According to r²SCAN, Y4Ni3Zn (Pmm2) has a volumetric mass density of 5.96 g/cm3, a signed distance to the hull of all other phases (positive above) of 16 meV/atom, a cohesion energy of 4.35 eV per atom and a N(EF) of 0.68 per eV per atom. According to r²SCAN, tetragonal V-Rh-Pt compound VRh4Pt4 (I4/mmm) has a volumetric mass density of 16.08 g/cm3, a signed distance to the hull of all other phases (positive above) of -38 meV/atom, a cohesion energy of 5.77 eV per atom and a N(EF) of 0.76 per eV per atom. According to r²SCAN+rVV10, monoclinic titanium niobium sulfide (Ti7NbS24) (Cm) has a volumetric mass density of 3.34 g/cm3, a signed distance to the hull of all other phases (positive above) of 1 meV/atom and a cohesion energy of 4.71 eV per atom. At the r²SCAN level, TbNi2GeP (I4mm) shows a volumetric mass density of 8.48 g/cm3, a signed distance to the hull of all other phases (positive above) of -3 meV/atom and a N(EF) of 0.42 per eV per atom. At the r²SCAN+U+rVV10 level, monoclinic NiGeO3 (C2/c) shows a volumetric mass density of 5.61 g/cm3 and a signed distance to the hull of all other phases (positive above) of 38 meV/atom. According to r²SCAN, Y3Co2Ga9 (Immm) has a volumetric mass density of 7.00 g/cm3, a signed distance to the hull of all other phases (positive above) of 30 meV/atom, a cohesion energy of 3.93 eV per atom and a N(EF) of 0.19 per eV per atom. At the GGA-PBEsol level, scheelite-type SrWO4 shows a volumetric mass density of 6.44 g/cm3 and a signed distance to the hull of all other phases (positive above) of -93 meV/atom. Experimentally, it has a density of 6.35 g/cm³ (scheelite, calculated from X-ray cell). At the r²SCAN level, rhombohedral Sc16InGe15O56 (R-3m) shows a volumetric mass density of 5.22 g/cm3, a signed distance to the hull of all other phases (positive above) of 30 meV/atom, a cohesion energy of 5.96 eV per atom and a N(EF) of 0.07 per eV per atom. At the r²SCAN+D4 level, ZrS3 (P21/m) shows a volumetric mass density of 3.68 g/cm3. Experimentally, it has a density of 3.66 g/cm³ (monoclinic, 298 K). According to r²SCAN, hexagonal U-Fe-Ga compound UFeGa (P-62m) has a volumetric mass density of 11.70 g/cm3, a signed distance to the hull of all other phases (positive above) of 132 meV/atom, a cohesion energy of 4.46 eV per atom and a N(EF) of 1.17 per eV per atom. According to r²SCAN+rVV10, tetragonal hafnium tantalum selenide (HfTaSe) (P4/nmm) has a volumetric mass density of 12.21 g/cm3, a signed distance to the hull of all other phases (positive above) of 44 meV/atom, a cohesion energy of 6.78 eV per atom and a N(EF) of 0.62 per eV per atom. At the r²SCAN level, monoclinic calcium titanium oxide (Ca2Ti3O8) (C2/m) shows a volumetric mass density of 3.65 g/cm3, a signed distance to the hull of all other phases (positive above) of 9 meV/atom and a cohesion energy of 6.56 eV per atom. At the r²SCAN level, YTa3N6 (Ia-3) shows a volumetric mass density of 9.55 g/cm3, a signed distance to the hull of all other phases (positive above) of 44 meV/atom and a cohesion energy of 7.06 eV per atom. According to r²SCAN+rVV10, rhombohedral cadmium aluminum bismuth telluride (CdAlBiTe) (R3m) has a volumetric mass density of 5.98 g/cm3, a signed distance to the hull of all other phases (positive above) of 13 meV/atom and a cohesion energy of 2.77 eV per atom. At the GGA-PBEsol level, tetragonal tantalum niobium carbide (Ta4NbC4) (I4/m) shows a volumetric mass density of 13.34 g/cm3, a signed distance to the hull of all other phases (positive above) of 11 meV/atom and a N(EF) of 0.34 per eV per atom. At the r²SCAN level, monoclinic zinc molybdenum oxide (Zn3Mo2O9) (P21/m) shows a volumetric mass density of 4.31 g/cm3, a signed distance to the hull of all other phases (positive above) of 8 meV/atom and a cohesion energy of 4.87 eV per atom.